Calculated properties

dissociation step *RhCl(PF₃)₂ → *RhCl(PF₃) + *PF₃ on B/Rh(111) with 23.5 B atoms per nm² already on the surface, 1.57 nm² cell; harmonic transition-state theory on RPBE//rev-vdW-DF2 (remark: the surface itself rearranges; a bond is so stretched that an adsorbate may be little more than its pieces; the layer rearranges into a higher form than its reference, and a lower one may exist; it may split as it lands; the layer has a lower arrangement that the search missed; the barrier may be far too high, as the path may not begin at the reactant's lowest pose; the search may have missed a lower arrangement of the layer; may be too fast, as any rise to the separated fragments isn't counted); log₁₀ of the forward rate constant kf (s⁻¹) at 200 °C: 3.7; log₁₀ of the forward rate constant kf (s⁻¹) at 300 °C: 5.4; log₁₀ of the forward rate constant kf (s⁻¹) at 400 °C: 6.7
o-hafnium oxide in Pca2₁, zirconium–vacancy defect pair (Zr_Hf–Vac_O), charge -1, spin 1/2, on the O site with 4 Hf at a mean 2.18 Å, about C1 symmetry, nucleus: O with 2 Hf at 2.01 to 2.08 Å and 1 Zr at 2.21 Å, 2.21 Å from the atom with the most spin; hybrid DFT (HSE06) (remark: the electron may be partly the host's own); ¹⁷O Fermi contact term: -8.46 MHz; uniaxial hyperfine constant b of the oxygen-17 nucleus (A∥ = a + 2b): -3.85 MHz; quadrupolar coupling constant χ of oxygen-17: 1.90 MHz; ηQ: 0.57; Voronoi atomic spin population ρ: 0.053 electrons; spin-up minus spin-down s occupation in the atom's PAW sphere: 0.001 electrons
SnF₄(001) facet, reaction Sn(OH)2* + 2 F* → Sn vacancy + SnF2(OH)2(g) at a top Sn atom (originally bonded to 6 F), 1.65 nm² cell; r2SCAN+rVV10 (remark: not checked against measurements); energy required for desorption of the etch product: 5.12 eV
amorphous SiO₂ with 4.1×10¹⁴ OH/cm², reaction O-H* + O-Ni(iPr-amd)* → (O)2Ni* + HiPr-amd (later ligand exchange; following O-H* + Ni(iPr-amd)2 → O-Ni(iPr-amd)* + HiPr-amd; the grafted Ni is bonded to one O of the surface; iPr-amd = N,N'-diisopropylacetamidinato), 1.45 nm² cell; HSE06-D3(BJ)//r2SCAN+rVV10 (remark: r2SCAN+rVV10 missed its lab check on barriers; may be largely strain; one patch of a glass that a learned potential made); ΔE‡: 0.20 eV; reverse activation energy from the adsorbed products: 0.67 eV; overall barrier height, largest energy difference between any state and a later, higher one, counting desorption: 2.72 eV
bimolecular oxidative-addition reaction between RhCl(PF₃)(g) and H₂S(g) producing RhH(SH)Cl(PF₃)(g); transition-state theory with Eckart tunneling on PBE0-D3(BJ)//ωB97X-D3(BJ) (remark: the same calculation in ωB97M-V missed its lab check on rates; in ωB97M-V at 300 °C it's limited by collisions, so only an upper bound; part of the path wasn't followed, so the barrier may be higher; needs a change of spin, so may be far slower; another path, which needs no crossing of spins, may set the rate; overstated, as the saddle lies below the reactants; may be far slower at low pressure); log10 k (k in cm³ molecule⁻¹ s⁻¹, 100 °C, singlet path, high-pressure limit): -9.4; log10 k (k in cm³ molecule⁻¹ s⁻¹, 200 °C, singlet path, high-pressure limit): -9.3; log10 k (k in cm³ molecule⁻¹ s⁻¹, 300 °C, singlet path, high-pressure limit): -9.3; log10 k (k in cm³ molecule⁻¹ s⁻¹, 400 °C, singlet path, high-pressure limit): -9.3
product complex (PC) for the ligand exchange Sn(CH₃)Cl₃(g) + Al(CH₃)₃(g) → Sn(CH₃)₂Cl₂(g) + Al(CH₃)₂Cl(g), singlet; PBE0-D3(BJ)//ωB97X-D3(BJ) (remark: not checked against measurements); ΔH_298 with respect to the isolated reactants: -154.2 kJ/mol
the reaction Si3H8* → SiH3SiH2* + SiH3* on Ni-terminated δ-Ni2Si(100) (axes b < a < c) precovered with 2.9 CH2CHCH2 per nm², 1.05 nm² cell; harmonic transition-state theory on optB88-vdW//rev-vdW-DF2 (remark: the same calculation in rev-vdW-DF2 missed its lab check on clean surfaces' barriers; the layer rearranges into a higher form than its reference, and a lower one may exist; an adsorbate has partly split); log₁₀(k_−1/s⁻¹), reverse step, per site with θ = 1 for each reacting adsorbate, T = 300 °C: 1.2
amorphous In-Ga oxide (In:Ga = 3:1), O atom (neighbours Ga at 1.86 Å (which has 5 O), Ga at 1.92 Å (5 O), In at 2.24 Å (5 O)), defect-free, quenched sample 6, 1 eV broadening, energy scale calibrated to ZnO's measured peak; r2SCAN with half a core hole (remark: not checked against measurements; a learned potential made the glass); X-ray absorption cross-section σ at O K-edge peak 1 of 2: 1.22 Mb; σ_peak (O K-edge, 2nd of 2 peaks): 0.74 Mb
β-Si3N4(0001) with 6.0 NH2 and 6.0 NH per nm², after 6.0 exchanges per nm² of NH2 for Cl, one impact of a neutral 25 eV Ar atom, incident along the normal, on a line that passes 0.08 Å from H 0.7 Å above the top and 0.49 Å from N 0.1 Å below the top, slab at 0 K, depths below the host's highest atom, negative above it; r2SCAN molecular dynamics (remark: one trajectory, not a mean); kinetic energy carried by the projectile 1.2 fs into the trajectory: 25.02 eV; kinetic energy carried by the projectile 7.1 fs into the trajectory: 24.95 eV; kinetic energy carried by the projectile 13 fs into the trajectory: 24.55 eV; kinetic energy carried by the projectile 19 fs into the trajectory: 23.28 eV; kinetic energy carried by the projectile 25.1 fs into the trajectory: 19.78 eV; kinetic energy carried by the projectile 32.7 fs into the trajectory: 11.05 eV
gaseous Al(MeCp)Me, name: methyl(methylcyclopentadienyl)aluminium; G0W0@ωB97X-D3(BJ)//ωB97X-D3(BJ) (remark: not checked against measurements); binding energy of the occupied level numbered 13 from the HOMO, degenerate sets counted once: 15.1 eV; binding energy of the occupied level numbered 14 from the HOMO, degenerate sets counted once: 16.9 eV; binding energy of the occupied level numbered 15 from the HOMO, degenerate sets counted once: 18.0 eV; binding energy of the occupied level numbered 16 from the HOMO, degenerate sets counted once: 21.4 eV; binding energy of the occupied level numbered 17 from the HOMO, degenerate sets counted once: 21.6 eV; binding energy of the occupied level numbered 18 from the HOMO, degenerate sets counted once: 22.6 eV
nitrogen volume diffusion in crystalline fcc silver; DFT (PBEsol) (remark: the same calculation in r2SCAN missed its lab check); activation energy for diffusion (including any defect formation energy): 0.66 eV
Al₂O₃ on arsenic-terminated (001) GaAs, As atom (bonded to 1 As at 2.48 Å, 2 Ga at 2.49 to 2.57 Å and 1 Al at 2.72 Å; 2.5 Å from the defect's centre; 0.9 Å into the GaAs from the interface) at an As dangling bond (backed by two Ga and one Al) (charge +1; 1.0 Å into the GaAs from the interface) in a stack; HSE06 ΔSCF (remark: atoms' shifts narrowly missed their lab check; one small model of the interface); As 3d binding energy minus its average over interior sites of the GaAs without the defect: 0.60 eV
F_i defect in amorphous Ga-Zn oxide, cation ratio Ga:Zn = 1:1, mean over sites; DD-PBE0 (remark: a learned potential made the glass; not checked against measurements; a lower hop is often missed; one hop doesn't show how mobile it is); minimum Ea for a single F hop (q = -1): 1.08 eV
Si0.5Ge0.5(100)-(2×1), with one H on each dimer atom, surface Si atom (bonded to H, 2 Si and Ge, and to B of the adsorbate; 0.2 Å below the adsorbate-free surface's top heavy atom) beside intact adsorbed BH3, coverage 0.82 per nm²; r2SCAN+rVV10 (remark: one random arrangement of the alloy); interatomic distance between bonded Si and H atoms: 1.64 Å; minimum Si–Si bond length: 2.34 Å; d_max(Si–Si): 2.35 Å; interatomic distance between bonded Si and Ge atoms: 2.49 Å; surface–adsorbate Si–B bond length: 2.23 Å
interstitial H near the interfaces of the ZrO₂/SiO₂ stack on Si(001), 6.5 Å into the Si from interface 1, the upper (001) face of Si against SiO2, bonded to 2 Si at charge +1, bonded to 1 Si at charge -1, Fermi level at the VBM of Si, against H2 molecules; DFT (r2SCAN) (remark: one site in one model; its depth differs with its charge; not checked against measurements); formation energy, charge state -1: 2.15 eV
bare WC(0001), ending in W, ordered monolayer of the amine C10H6F17N (R-NH2 → RNH2*, R = 1H,1H,2H,2H-perfluorodecyl), 2.28 molecules per nm², 1 per cell; rev-vdW-DF2 (remark: this kind of calculation missed its lab check; such tilts were far too large); cant angle of the chains from the surface normal: 55 degrees